Calculated properties

We ran r²SCAN+rVV10 on Pm-3m LaPd3(110) deposited on Fm-3m nickel(110) and found that its work of separation W_sep is 3.45 J m⁻², its minimum atom–atom distance between film and substrate is 2.43 Å and its work function of LaPd3 minus that of Ni is -0.125 eV.
We ran r²SCAN+rVV10 with HSE06 band edges on C2/c yttrium oxyorthogermanate (110) on a P42/mnm tin dioxide (100) substrate, coincidence cell 2 and found that its valence band lineup (Y2GeO5 measured from SnO2) is 0.491 eV and its conduction band lineup (Y2GeO5 measured from SnO2) is 3.50 eV.
We ran r²SCAN+rVV10 with HSE06 band edges on P63/mmc molybdenum ditelluride (0001) on a P-3m1 tin disulfide (0001) substrate, coincidence cell 2 and found that its valence band lineup (MoTe2 measured from SnS2) is 1.49 eV and its conduction band lineup (MoTe2 measured from SnS2) is 0.412 eV.
When a bilayer with molybdenum trioxide on top of bismuth selenide is calculated with r²SCAN+rVV10 with HSE06 band edges (remark: unreliable, as it has next to no gap), the conduction band lineup (MoO3 measured from Bi2Se3) is -0.524 eV.